Relaxed structures from a DFT study of Ni on W's site beside a vacancy of S in free-standing monolayer 2H-WS2

They can include metastable forms and reference structures, such as a clean host or a free molecule. Learned potentials proposed many of the starting structures, and made any amorphous part.

A slab (NiS71W35, charge +2), relaxed in r2SCAN+rVV10:
107
Lattice="19.0199 0 0 -9.5099 16.4717 0 0 0 19" pbc="T T F"
S 6.319 1.843 7.94
S 9.509 1.835 7.934
S 12.7 1.843 7.94
S -1.591 4.632 7.891
S 1.59 4.631 7.891
S 4.756 4.591 7.935
S 7.924 4.57 7.936
S 11.095 4.57 7.936
S 14.263 4.59 7.935
S -3.176 7.347 7.932
S -0.001 7.342 7.94
S 3.174 7.347 7.932
S 6.339 7.314 7.932
S 9.509 7.303 7.934
S 12.679 7.314 7.932
S 7.92 10.034 7.934
S 11.099 10.034 7.934
S -4.746 10.057 7.932
S -1.582 10.081 7.933
S 1.581 10.081 7.933
S 4.745 10.057 7.932
S -6.307 12.76 7.915
S -3.166 12.815 7.938
S -0.001 12.825 7.934
S 3.164 12.814 7.938
S 6.305 12.76 7.915
S 9.509 12.756 7.943
S -4.753 15.547 7.922
S 4.752 15.547 7.922
S -1.59 15.569 7.938
S 1.589 15.569 7.938
S 3.104 1.842 7.957
S 15.916 1.842 7.957
S -7.92 15.495 7.987
S 7.919 15.494 7.986
W 6.324 0.005 9.5
W 9.509 0.011 9.5
W 12.694 0.005 9.499
S 0 1.36 9.502
W 7.92 2.744 9.5
W 11.099 2.744 9.5
W 4.731 2.769 9.5
W 14.288 2.768 9.5
W -1.584 2.944 9.5
W 1.583 2.943 9.5
W -3.18 5.527 9.5
W 0 5.499 9.5
W 3.179 5.527 9.5
W 6.34 5.491 9.5
W 9.509 5.481 9.5
W 12.679 5.491 9.5
W 4.758 8.237 9.5
W 7.923 8.214 9.5
W 11.095 8.214 9.5
W 14.261 8.237 9.5
W -1.59 8.257 9.5
W 1.589 8.257 9.5
W 9.509 10.935 9.5
W -3.168 10.981 9.5
W -0.001 10.995 9.5
W 3.167 10.981 9.5
W 6.33 10.951 9.5
W 12.689 10.951 9.5
W -7.859 13.626 9.5
W 7.857 13.625 9.5
W -4.761 13.716 9.5
W -1.583 13.737 9.5
W 1.582 13.737 9.5
W 4.76 13.716 9.5
Ni 9.509 15.727 9.501
W -6.292 16.463 9.5
W 6.291 16.462 9.5
S 3.104 1.842 11.044
S 15.915 1.842 11.043
S -7.92 15.494 11.014
S 7.918 15.494 11.014
S 6.319 1.843 11.06
S 9.51 1.834 11.066
S 12.7 1.843 11.059
S -1.591 4.631 11.109
S 1.59 4.631 11.109
S 4.756 4.591 11.065
S 7.924 4.57 11.065
S 11.095 4.57 11.064
S 14.263 4.59 11.065
S -3.176 7.347 11.068
S -0.001 7.342 11.06
S 3.174 7.347 11.068
S 6.339 7.314 11.068
S 9.509 7.303 11.067
S 12.679 7.314 11.068
S 7.919 10.035 11.066
S 11.099 10.034 11.066
S -4.746 10.057 11.068
S -1.582 10.081 11.067
S 1.581 10.081 11.067
S 4.745 10.057 11.068
S -6.307 12.76 11.085
S -3.166 12.815 11.062
S -0.001 12.825 11.066
S 3.164 12.815 11.062
S 6.305 12.76 11.085
S 9.509 12.755 11.057
S -4.753 15.547 11.078
S 4.751 15.546 11.077
S -1.59 15.569 11.062
S 1.589 15.569 11.062

A slab (NiS71W35, charge +2), relaxed in r2SCAN+rVV10:
107
Lattice="19.0199 0 0 -9.5099 16.4717 0 0 0 19" pbc="T T F"
S 3.157 1.847 7.917
S 6.339 1.849 7.949
S 15.86 1.847 7.918
S -1.607 4.618 7.895
S 1.604 4.617 7.895
S -0.001 7.339 7.949
S -6.309 12.766 7.922
S -3.159 12.805 7.949
S 3.156 12.805 7.949
S 6.306 12.766 7.922
S 9.509 12.773 7.926
S -7.89 15.495 7.899
S -4.721 15.539 7.906
S 4.719 15.539 7.908
S 7.886 15.494 7.899
S 9.509 1.84 7.965
S 12.679 1.849 7.951
S 4.764 4.585 7.961
S 7.926 4.579 7.975
S 11.093 4.578 7.976
S 14.253 4.585 7.963
S -3.18 7.33 7.961
S 3.177 7.331 7.96
S 6.343 7.316 7.969
S 9.509 7.31 7.976
S 12.675 7.316 7.97
S 7.922 10.042 7.96
S 11.096 10.042 7.96
S -4.752 10.052 7.962
S -1.586 10.072 7.954
S 1.584 10.072 7.954
S 4.75 10.053 7.961
S -0.001 12.815 7.953
S -1.58 15.565 7.952
S 1.578 15.565 7.953
S -0.002 1.601 8.292
Ni 9.507 15.971 9.34
W 3.211 -0.001 9.44
W -1.565 2.866 9.432
W 1.562 2.865 9.432
W 6.297 16.47 9.442
W 6.33 0.01 9.504
W 9.509 0.008 9.522
W 12.688 0.01 9.505
W 7.919 2.745 9.531
W 11.098 2.745 9.532
W 14.282 2.749 9.508
W 4.736 2.75 9.506
W -3.167 5.495 9.524
W -0.001 5.479 9.493
W 3.165 5.496 9.523
W 6.337 5.494 9.536
W 9.509 5.486 9.542
W 12.68 5.493 9.538
W -1.59 8.244 9.518
W 1.588 8.245 9.518
W 4.757 8.231 9.532
W 7.923 8.228 9.537
W 11.095 8.228 9.537
W 14.261 8.231 9.533
W -3.17 10.981 9.521
W -0.001 10.985 9.52
W 3.167 10.981 9.521
W 6.339 10.968 9.52
W 9.509 10.967 9.515
W 12.679 10.968 9.52
W -7.88 13.687 9.469
W -4.757 13.722 9.498
W -1.584 13.733 9.516
W 1.582 13.733 9.516
W 4.754 13.722 9.499
W 7.878 13.687 9.469
S -7.982 15.619 10.915
S 7.98 15.617 10.916
S 3.045 1.841 11.019
S 15.974 1.841 11.021
S 9.509 12.829 11.04
S 6.312 1.83 11.08
S 9.508 1.829 11.095
S 12.705 1.83 11.081
S -1.552 4.575 11.083
S 1.551 4.574 11.082
S 4.742 4.567 11.085
S 7.919 4.57 11.102
S 11.098 4.57 11.103
S 14.276 4.567 11.087
S -3.165 7.322 11.091
S -0.001 7.313 11.066
S 3.163 7.322 11.09
S 6.336 7.319 11.104
S 9.509 7.316 11.105
S 12.681 7.319 11.105
S -4.753 10.067 11.09
S -1.585 10.07 11.086
S 1.582 10.07 11.086
S 4.751 10.067 11.089
S 7.926 10.066 11.091
S 11.092 10.066 11.091
S -6.336 12.813 11.072
S -3.174 12.82 11.076
S -0.002 12.819 11.082
S 3.171 12.82 11.076
S 6.333 12.812 11.073
S -4.775 15.563 11.054
S -1.597 15.566 11.077
S 1.594 15.566 11.078
S 4.772 15.563 11.055

A slab (NiS71W35, charge +2, net moment 2 μB), relaxed in r2SCAN+rVV10:
107
Lattice="19.0199 0 0 -9.5099 16.4717 0 0 0 19" pbc="T T F"
S 3.174 1.846 7.918
S 15.844 1.846 7.92
S -1.612 4.598 7.925
S 1.61 4.598 7.925
S -6.306 12.766 7.918
S -3.158 12.801 7.946
S 3.156 12.801 7.947
S 6.304 12.766 7.918
S 9.509 12.781 7.925
S -7.882 15.494 7.898
S -4.723 15.542 7.911
S 4.721 15.542 7.912
S 7.88 15.494 7.899
S -1.579 15.563 7.949
S 1.578 15.563 7.949
S 6.342 1.849 7.951
S 9.509 1.84 7.959
S 12.677 1.849 7.952
S 4.763 4.59 7.964
S 7.927 4.581 7.97
S 11.092 4.581 7.971
S 14.255 4.59 7.965
S -3.178 7.325 7.965
S -0.001 7.321 7.966
S 3.177 7.326 7.964
S 6.342 7.318 7.968
S 9.509 7.314 7.97
S 12.676 7.318 7.969
S 7.922 10.046 7.955
S 11.096 10.046 7.955
S -4.751 10.052 7.959
S -1.584 10.062 7.958
S 1.582 10.062 7.957
S 4.749 10.052 7.959
S -0.001 12.81 7.951
S -0.001 1.609 8.382
Ni 9.509 15.939 9.343
W 3.221 0.007 9.454
W 6.337 0.008 9.503
W 9.509 0.007 9.518
W 12.682 0.008 9.504
W 15.797 0.007 9.455
W 7.925 2.747 9.527
W 11.093 2.747 9.527
W -1.621 2.839 9.477
W 1.619 2.839 9.476
W 4.746 2.752 9.515
W 14.272 2.752 9.517
W -3.176 5.501 9.534
W -0.001 5.472 9.516
W 3.174 5.501 9.533
W 6.341 5.495 9.536
W 9.509 5.49 9.537
W 12.677 5.495 9.537
W -1.588 8.237 9.526
W 1.587 8.237 9.526
W 4.757 8.233 9.532
W 7.924 8.231 9.532
W 11.094 8.231 9.533
W 14.261 8.233 9.532
W -3.169 10.978 9.52
W -0.001 10.982 9.52
W 3.167 10.978 9.52
W 6.338 10.969 9.516
W 9.509 10.971 9.51
W 12.68 10.969 9.516
W -7.872 13.689 9.467
W -4.754 13.719 9.496
W -1.583 13.73 9.513
W 1.582 13.73 9.513
W 4.753 13.719 9.496
W 7.87 13.689 9.467
S -7.978 15.61 10.92
S 7.976 15.61 10.92
S 3.103 1.825 11.046
S 15.915 1.825 11.047
S 9.509 12.832 11.035
S 6.328 1.829 11.079
S 9.509 1.829 11.091
S 12.69 1.829 11.08
S -1.571 4.573 11.097
S 1.57 4.572 11.096
S 4.755 4.575 11.091
S 7.924 4.572 11.099
S 11.094 4.572 11.099
S 14.264 4.575 11.092
S -3.17 7.328 11.097
S -0.001 7.314 11.081
S 3.169 7.327 11.096
S 6.341 7.323 11.101
S 9.509 7.32 11.1
S 12.677 7.323 11.102
S -4.754 10.069 11.088
S -1.584 10.069 11.087
S 1.583 10.069 11.087
S 4.753 10.069 11.088
S 7.928 10.069 11.086
S 11.091 10.069 11.086
S -6.332 12.81 11.071
S -3.172 12.817 11.073
S -0.001 12.817 11.08
S 3.17 12.817 11.073
S 6.331 12.81 11.072
S -4.764 15.555 11.056
S -1.591 15.562 11.075
S 1.59 15.562 11.075
S 4.762 15.555 11.056

A slab (NiS71W35), relaxed in r2SCAN+rVV10:
107
Lattice="19.0199 0 0 -9.5099 16.4717 0 0 0 19" pbc="T T F"
S 3.205 1.862 7.912
S 15.815 1.862 7.912
S -1.606 4.564 7.943
S 1.605 4.564 7.943
S -6.295 12.768 7.921
S 6.295 12.768 7.921
S 9.51 12.795 7.931
S -7.861 15.501 7.892
S -4.715 15.546 7.913
S 4.715 15.546 7.913
S 7.86 15.501 7.892
S 6.352 1.847 7.96
S 9.51 1.84 7.971
S 12.667 1.847 7.96
S 4.767 4.596 7.976
S 7.928 4.585 7.981
S 11.091 4.585 7.981
S 14.253 4.597 7.976
S -3.171 7.318 7.972
S 0 7.307 7.97
S 3.171 7.318 7.972
S 6.341 7.323 7.98
S 9.51 7.321 7.983
S 12.678 7.323 7.98
S -4.746 10.05 7.969
S 4.745 10.05 7.969
S -1.581 10.055 7.966
S 1.581 10.055 7.966
S 7.921 10.055 7.965
S 11.098 10.055 7.965
S -3.152 12.799 7.954
S 0 12.805 7.96
S 3.151 12.799 7.954
S -1.574 15.558 7.955
S 1.574 15.558 7.955
S 0 1.526 8.44
Ni 9.51 15.865 9.333
W 6.346 -0.001 9.509
W 9.51 0.002 9.525
W 12.674 -0.001 9.509
W 3.24 0.055 9.451
W 15.78 0.055 9.451
W 1.632 2.767 9.473
W 4.759 2.758 9.52
W 7.926 2.75 9.536
W 11.093 2.75 9.536
W 14.26 2.758 9.52
W 17.388 2.767 9.473
W -3.167 5.495 9.54
W 0 5.459 9.521
W 3.166 5.495 9.54
W 6.345 5.498 9.545
W 9.51 5.494 9.547
W 12.675 5.498 9.545
W -4.751 8.231 9.541
W -1.585 8.228 9.532
W 1.585 8.228 9.532
W 4.75 8.231 9.541
W 7.923 8.24 9.542
W 11.096 8.24 9.542
W -6.333 10.975 9.523
W -3.163 10.976 9.527
W 0 10.976 9.527
W 3.162 10.976 9.527
W 6.333 10.975 9.523
W 9.51 10.983 9.514
W -7.855 13.706 9.464
W -4.747 13.72 9.499
W -1.58 13.728 9.52
W 1.58 13.728 9.52
W 4.747 13.72 9.499
W 7.854 13.706 9.464
S -7.977 15.636 10.895
S 7.976 15.636 10.895
S 9.51 12.856 11.027
S 3.135 1.835 11.066
S 6.335 1.826 11.085
S 9.51 1.828 11.096
S 12.684 1.826 11.085
S 15.884 1.835 11.066
S -1.565 4.537 11.087
S 1.565 4.537 11.087
S 4.754 4.578 11.097
S 7.925 4.575 11.108
S 11.094 4.575 11.108
S 14.265 4.578 11.097
S -3.163 7.317 11.104
S 0 7.295 11.084
S 3.162 7.317 11.104
S 6.339 7.327 11.108
S 9.51 7.328 11.107
S 12.68 7.327 11.108
S -4.75 10.069 11.093
S -1.582 10.061 11.093
S 1.581 10.061 11.093
S 4.749 10.069 11.093
S 7.928 10.082 11.091
S 11.091 10.082 11.091
S -6.328 12.819 11.074
S -3.169 12.816 11.078
S 0 12.812 11.085
S 3.169 12.816 11.078
S 6.328 12.819 11.074
S -4.764 15.562 11.057
S -1.589 15.558 11.083
S 1.588 15.558 11.083
S 4.764 15.562 11.057

A slab (NiS71W35, net moment 2 μB), relaxed in r2SCAN+rVV10:
107
Lattice="19.0199 0 0 -9.5099 16.4717 0 0 0 19" pbc="T T F"
S 3.175 1.841 7.938
S 15.843 1.841 7.938
S -1.601 4.577 7.936
S 1.6 4.577 7.936
S -7.828 15.498 7.873
S -4.707 15.544 7.942
S 4.706 15.544 7.943
S 7.829 15.498 7.876
S 6.344 1.847 7.977
S 9.509 1.842 7.993
S 12.675 1.847 7.977
S 4.762 4.585 7.989
S 7.926 4.584 8.002
S 11.092 4.584 8.002
S 14.257 4.585 7.989
S -3.174 7.316 7.987
S 0 7.324 7.972
S 3.173 7.316 7.987
S 6.342 7.322 7.999
S 9.509 7.323 8.004
S 12.677 7.322 7.999
S -4.748 10.052 7.988
S -1.583 10.06 7.982
S 1.582 10.06 7.982
S 4.747 10.052 7.989
S 7.924 10.063 7.987
S 11.095 10.063 7.986
S -6.303 12.777 7.954
S -3.153 12.799 7.973
S 0 12.806 7.98
S 3.152 12.799 7.973
S 6.302 12.777 7.955
S 9.509 12.819 7.954
S -1.573 15.559 7.976
S 1.572 15.559 7.977
S -0.001 1.604 8.202
Ni 9.51 16.101 9.321
W 3.211 0.008 9.472
W 6.348 0.005 9.53
W 9.509 0.004 9.547
W 12.671 0.005 9.53
W 15.808 0.008 9.473
W 4.743 2.749 9.532
W 14.276 2.75 9.533
W -1.554 2.785 9.458
W 1.553 2.785 9.458
W -3.16 5.482 9.548
W -0.001 5.472 9.517
W 3.159 5.483 9.548
W -1.585 8.229 9.543
W 1.584 8.229 9.543
W -6.334 10.977 9.543
W -3.164 10.977 9.546
W -0.001 10.976 9.545
W 3.163 10.977 9.546
W 6.333 10.977 9.544
W 9.509 10.999 9.535
W -7.876 13.745 9.486
W -4.741 13.721 9.522
W -1.581 13.727 9.541
W 1.58 13.727 9.541
W 4.74 13.721 9.523
W 7.875 13.745 9.486
W 7.92 2.749 9.557
W 11.098 2.749 9.557
W 6.337 5.495 9.562
W 9.509 5.495 9.568
W 12.681 5.495 9.562
W -4.751 8.23 9.558
W 4.75 8.23 9.558
W 7.924 8.243 9.562
W 11.095 8.243 9.562
S 3.076 1.832 11.05
S 9.51 12.878 11.049
S -7.932 15.621 10.977
S 7.929 15.621 10.979
S 6.319 1.828 11.105
S 9.509 1.831 11.117
S 12.7 1.829 11.105
S 15.943 1.833 11.051
S -1.542 4.533 11.091
S 1.54 4.533 11.091
S 4.74 4.566 11.111
S 7.92 4.575 11.126
S 11.099 4.575 11.126
S 14.278 4.566 11.111
S -3.159 7.308 11.114
S -0.001 7.298 11.093
S 3.158 7.308 11.114
S 6.336 7.326 11.126
S 9.509 7.33 11.127
S 12.682 7.326 11.125
S -4.75 10.068 11.112
S -1.582 10.059 11.109
S 1.581 10.059 11.109
S 4.749 10.068 11.112
S 7.93 10.089 11.11
S 11.089 10.089 11.11
S -6.336 12.826 11.085
S -3.169 12.814 11.101
S -0.001 12.811 11.106
S 3.167 12.814 11.101
S 6.335 12.826 11.086
S -4.756 15.564 11.072
S -1.588 15.559 11.103
S 1.587 15.559 11.104
S 4.755 15.564 11.073

A slab (NiS71W35, net moment 4 μB), relaxed in r2SCAN+rVV10:
107
Lattice="19.0199 0 0 -9.5099 16.4717 0 0 0 19" pbc="T T F"
S 3.157 1.829 7.931
S 15.861 1.829 7.932
S -1.607 4.61 7.926
S 1.605 4.61 7.925
S -7.86 15.506 7.883
S -4.724 15.542 7.947
S 4.723 15.542 7.948
S 7.858 15.506 7.883
S 6.336 1.842 7.971
S 9.509 1.837 7.983
S 12.683 1.842 7.971
S 4.756 4.58 7.979
S 7.924 4.58 7.99
S 11.094 4.58 7.99
S 14.262 4.58 7.98
S -3.177 7.328 7.981
S -0.001 7.337 7.972
S 3.176 7.328 7.981
S 6.34 7.32 7.99
S 9.509 7.319 7.992
S 12.678 7.32 7.99
S -4.753 10.06 7.983
S -1.585 10.067 7.979
S 1.584 10.068 7.979
S 4.752 10.06 7.983
S 7.923 10.057 7.982
S 11.095 10.057 7.982
S -6.323 12.787 7.958
S -3.16 12.802 7.971
S -0.001 12.81 7.977
S 3.158 12.802 7.971
S 6.322 12.787 7.959
S 9.509 12.795 7.952
S -1.578 15.558 7.973
S 1.577 15.558 7.973
S -0.001 1.733 8.126
W -1.568 2.82 9.45
W 1.567 2.82 9.449
Ni 9.509 16.259 9.359
W 6.341 0.005 9.526
W 9.509 0.003 9.54
W 12.678 0.005 9.527
W 4.733 2.742 9.526
W 7.918 2.745 9.545
W 11.1 2.746 9.546
W 14.285 2.742 9.527
W -3.166 5.495 9.541
W -0.001 5.489 9.516
W 3.164 5.495 9.541
W -1.587 8.238 9.541
W 1.585 8.238 9.541
W -6.337 10.978 9.541
W -3.169 10.98 9.543
W -0.001 10.982 9.542
W 3.167 10.98 9.543
W 6.336 10.978 9.541
W 9.509 10.984 9.536
W -7.918 13.719 9.496
W -4.748 13.721 9.522
W -1.584 13.726 9.537
W 1.583 13.726 9.538
W 4.747 13.721 9.523
W 7.916 13.719 9.497
W -6.332 16.448 9.478
W 6.33 16.449 9.479
W 6.335 5.49 9.551
W 9.509 5.49 9.555
W 12.684 5.49 9.551
W -4.755 8.236 9.551
W 4.754 8.236 9.55
W 7.924 8.235 9.553
W 11.095 8.235 9.553
S 3.068 1.823 11.036
S 15.95 1.824 11.037
S -7.954 15.619 10.989
S 7.953 15.619 10.989
S 6.315 1.829 11.095
S 9.509 1.83 11.106
S 12.703 1.829 11.096
S -1.555 4.558 11.086
S 1.554 4.558 11.086
S 4.74 4.563 11.1
S 7.919 4.571 11.113
S 11.099 4.571 11.113
S 14.278 4.564 11.101
S -3.166 7.319 11.109
S -0.001 7.313 11.094
S 3.164 7.319 11.108
S 6.337 7.32 11.116
S 9.509 7.321 11.117
S 12.682 7.32 11.116
S -4.755 10.07 11.109
S -1.585 10.066 11.106
S 1.583 10.066 11.106
S 4.753 10.07 11.109
S 7.926 10.075 11.107
S 11.092 10.075 11.107
S -6.346 12.825 11.085
S -3.172 12.815 11.099
S -0.001 12.814 11.103
S 3.17 12.815 11.1
S 6.345 12.825 11.086
S 9.509 12.839 11.074
S -4.763 15.561 11.071
S -1.591 15.56 11.097
S 1.589 15.56 11.097
S 4.762 15.561 11.071

A slab (NiS71W35, charge +1, net moment 1 μB), relaxed in r2SCAN+rVV10:
107
Lattice="19.0199 0 0 -9.5099 16.4717 0 0 0 19" pbc="T T F"
S 3.18 1.853 7.915
S 15.838 1.853 7.916
S -1.606 4.591 7.918
S 1.604 4.591 7.918
S -6.303 12.767 7.921
S 6.301 12.767 7.922
S 9.509 12.783 7.927
S -7.877 15.497 7.894
S -4.718 15.542 7.909
S 4.716 15.542 7.91
S 7.874 15.497 7.894
S 6.345 1.848 7.955
S 9.509 1.841 7.969
S 12.674 1.848 7.955
S 4.765 4.591 7.967
S 7.927 4.582 7.978
S 11.092 4.582 7.979
S 14.254 4.59 7.968
S -3.176 7.324 7.966
S -0.001 7.325 7.958
S 3.174 7.324 7.966
S 6.342 7.319 7.975
S 9.509 7.315 7.98
S 12.677 7.319 7.976
S 7.922 10.048 7.962
S 11.097 10.047 7.962
S -4.749 10.051 7.965
S -1.584 10.064 7.96
S 1.582 10.064 7.96
S 4.748 10.051 7.965
S -3.156 12.802 7.951
S -0.001 12.811 7.957
S 3.154 12.802 7.951
S -1.577 15.562 7.953
S 1.576 15.562 7.954
S -0.001 1.569 8.342
Ni 9.508 15.925 9.335
W 3.223 0.023 9.444
W 15.796 0.022 9.445
W 6.338 0.005 9.506
W 9.509 0.006 9.524
W 12.68 0.005 9.507
W 7.922 2.748 9.534
W 11.096 2.748 9.534
W -1.592 2.816 9.452
W 1.591 2.816 9.451
W 4.747 2.754 9.512
W 14.272 2.754 9.513
W -3.166 5.495 9.532
W -0.001 5.473 9.505
W 3.165 5.495 9.531
W 6.34 5.495 9.541
W 9.509 5.49 9.545
W 12.678 5.495 9.541
W -1.587 8.236 9.524
W 1.586 8.236 9.524
W 4.753 8.231 9.536
W 7.923 8.233 9.539
W 11.095 8.233 9.54
W 14.265 8.231 9.537
W -3.167 10.979 9.524
W -0.001 10.981 9.523
W 3.165 10.979 9.523
W 6.336 10.971 9.521
W 9.509 10.974 9.514
W 12.682 10.971 9.521
W -7.87 13.697 9.466
W -4.752 13.721 9.498
W -1.583 13.731 9.517
W 1.581 13.731 9.518
W 4.751 13.721 9.499
W 7.869 13.696 9.466
S -7.98 15.625 10.906
S 7.978 15.625 10.907
S 3.088 1.837 11.039
S 15.931 1.836 11.04
S 9.509 12.841 11.034
S 6.322 1.828 11.082
S 9.509 1.829 11.096
S 12.696 1.828 11.083
S -1.557 4.556 11.084
S 1.556 4.556 11.083
S 4.746 4.572 11.091
S 7.921 4.572 11.105
S 11.097 4.572 11.106
S 14.272 4.572 11.092
S -3.163 7.319 11.097
S -0.001 7.305 11.075
S 3.162 7.319 11.096
S 6.337 7.323 11.106
S 9.509 7.322 11.106
S 12.682 7.323 11.106
S -4.752 10.068 11.091
S -1.583 10.066 11.088
S 1.582 10.066 11.088
S 4.75 10.068 11.091
S 7.927 10.074 11.09
S 11.091 10.074 11.091
S -6.333 12.816 11.072
S -3.172 12.818 11.076
S -0.001 12.816 11.083
S 3.171 12.818 11.076
S 6.331 12.816 11.072
S -4.771 15.563 11.054
S -1.593 15.562 11.08
S 1.591 15.562 11.08
S 4.769 15.562 11.055

A slab (NiS71W35, charge +1, net moment 3 μB), relaxed in r2SCAN+rVV10:
107
Lattice="19.0199 0 0 -9.5099 16.4717 0 0 0 19" pbc="T T F"
S 3.151 1.839 7.926
S 15.868 1.839 7.926
S -1.61 4.63 7.907
S 1.608 4.63 7.908
S 9.509 12.748 7.921
S -6.314 12.765 7.922
S 6.312 12.765 7.922
S -7.901 15.489 7.899
S -4.735 15.539 7.918
S 4.733 15.539 7.918
S 7.899 15.488 7.899
S 6.329 1.847 7.958
S 9.509 1.838 7.965
S 12.689 1.847 7.958
S 4.757 4.586 7.965
S 7.924 4.574 7.975
S 11.094 4.574 7.974
S 14.261 4.586 7.964
S -3.179 7.338 7.961
S -0.001 7.346 7.959
S 3.177 7.338 7.961
S 6.339 7.312 7.97
S 9.509 7.305 7.972
S 12.679 7.312 7.97
S 7.918 10.034 7.958
S 11.1 10.034 7.958
S -4.751 10.054 7.958
S -1.585 10.075 7.957
S 1.583 10.075 7.957
S 4.749 10.054 7.959
S -3.162 12.806 7.95
S -0.001 12.818 7.954
S 3.16 12.806 7.95
S -1.584 15.566 7.956
S 1.582 15.566 7.956
S -0.001 1.639 8.391
Ni 9.508 15.927 9.357
W 6.325 0.006 9.509
W 9.509 0.008 9.523
W 12.693 0.006 9.509
W 7.919 2.742 9.531
W 11.099 2.742 9.531
W 4.73 2.752 9.517
W 14.288 2.752 9.516
W -1.597 2.885 9.464
W 1.596 2.885 9.464
W -3.173 5.513 9.529
W -0.001 5.501 9.508
W 3.171 5.513 9.529
W 6.336 5.488 9.537
W 9.509 5.483 9.539
W 12.682 5.488 9.537
W -1.589 8.25 9.523
W 1.587 8.25 9.523
W 4.756 8.237 9.531
W 7.923 8.221 9.533
W 11.095 8.221 9.533
W 14.262 8.237 9.531
W -3.171 10.982 9.521
W -0.001 10.991 9.521
W 3.169 10.982 9.521
W 6.333 10.965 9.517
W 9.509 10.951 9.511
W 12.684 10.966 9.517
W -4.76 13.718 9.5
W -1.586 13.732 9.516
W 1.584 13.732 9.516
W 4.758 13.718 9.5
W 7.9 13.657 9.47
W 11.118 13.657 9.47
W -6.314 16.456 9.458
W 6.312 16.456 9.458
S -7.991 15.595 10.932
S 7.988 15.594 10.932
S 3.069 1.817 11.033
S 15.95 1.817 11.033
S 9.509 12.794 11.048
S 6.312 1.829 11.081
S 9.509 1.827 11.094
S 12.706 1.829 11.081
S -1.568 4.602 11.095
S 1.566 4.602 11.095
S 4.743 4.573 11.09
S 7.92 4.567 11.1
S 11.098 4.567 11.1
S 14.275 4.572 11.09
S -3.169 7.336 11.094
S -0.001 7.332 11.079
S 3.167 7.336 11.094
S 6.336 7.317 11.1
S 9.509 7.312 11.101
S 12.682 7.317 11.1
S -4.754 10.069 11.09
S -1.585 10.078 11.087
S 1.583 10.078 11.087
S 4.752 10.069 11.09
S 7.923 10.057 11.086
S 11.095 10.057 11.086
S -6.341 12.805 11.072
S -3.176 12.819 11.075
S -0.001 12.823 11.082
S 3.174 12.819 11.075
S 6.339 12.805 11.072
S -4.778 15.553 11.058
S -1.597 15.564 11.077
S 1.595 15.564 11.077
S 4.776 15.553 11.058

A slab (NiS71W35, charge +2), relaxed in HSE06:
107
Lattice="18.9535 0 0 -9.4768 16.4142 0 0 0 19" pbc="T T F"
S 6.295 1.837 7.945
S 9.477 1.829 7.939
S 12.659 1.837 7.945
S -1.582 4.624 7.892
S 1.583 4.625 7.892
S 4.738 4.574 7.938
S 7.896 4.553 7.94
S 11.058 4.553 7.941
S 14.216 4.573 7.939
S -3.163 7.322 7.936
S 0 7.326 7.941
S 3.163 7.323 7.936
S 6.317 7.287 7.936
S 9.477 7.276 7.938
S 12.637 7.286 7.937
S -4.727 10.02 7.936
S -1.577 10.049 7.937
S 1.576 10.049 7.937
S 4.727 10.02 7.936
S 7.892 9.997 7.938
S 11.061 9.997 7.938
S -6.28 12.711 7.919
S 6.279 12.71 7.919
S -3.154 12.771 7.942
S 0 12.782 7.939
S 3.153 12.771 7.942
S -4.736 15.493 7.927
S -1.584 15.516 7.942
S 1.584 15.516 7.943
S 4.735 15.493 7.928
S 3.088 1.838 7.967
S 15.867 1.837 7.968
S 9.476 12.709 7.95
S -7.892 15.431 7.992
S 7.889 15.43 7.992
W 6.302 0.005 9.5
W 9.477 0.012 9.5
W 12.652 0.005 9.501
S 0 1.345 9.501
W 7.892 2.734 9.5
W 11.062 2.734 9.5
W 4.713 2.762 9.5
W 14.241 2.762 9.501
W -1.551 2.949 9.5
W 1.552 2.949 9.5
W -3.167 5.508 9.5
W 0 5.494 9.5
W 3.167 5.509 9.5
W 6.317 5.471 9.5
W 9.477 5.46 9.5
W 12.637 5.471 9.5
W -1.583 8.232 9.5
W 1.583 8.232 9.5
W 4.741 8.208 9.5
W 7.896 8.184 9.5
W 11.058 8.184 9.5
W 14.213 8.208 9.5
W -3.156 10.944 9.5
W 3.156 10.944 9.5
W 6.305 10.909 9.5
W 9.477 10.893 9.5
W 12.648 10.91 9.5
W 0 10.96 9.5
W -7.824 13.573 9.5
W 7.823 13.572 9.501
W -4.743 13.668 9.5
W -1.577 13.69 9.5
W 1.577 13.69 9.5
W 4.742 13.668 9.501
Ni 9.475 15.655 9.501
W -6.272 16.402 9.5
W 6.272 16.401 9.501
S 3.088 1.839 11.033
S 15.867 1.838 11.034
S -7.891 15.431 11.009
S 7.889 15.429 11.01
S 6.295 1.837 11.055
S 9.477 1.829 11.061
S 12.659 1.837 11.056
S -1.582 4.625 11.108
S 1.583 4.625 11.108
S 4.738 4.575 11.061
S 7.896 4.553 11.059
S 11.058 4.553 11.059
S 14.216 4.574 11.062
S -3.163 7.323 11.063
S 0 7.326 11.058
S 3.163 7.323 11.063
S 6.317 7.287 11.063
S 9.477 7.276 11.061
S 12.637 7.287 11.063
S -4.727 10.02 11.064
S -1.577 10.049 11.062
S 1.576 10.049 11.062
S 4.727 10.02 11.064
S 7.892 9.997 11.061
S 11.062 9.997 11.061
S -6.279 12.71 11.081
S 6.279 12.71 11.082
S 9.477 12.708 11.051
S -3.154 12.771 11.058
S -0.001 12.782 11.062
S 3.153 12.77 11.058
S -4.736 15.493 11.073
S -1.584 15.516 11.058
S 1.584 15.516 11.058
S 4.735 15.493 11.074
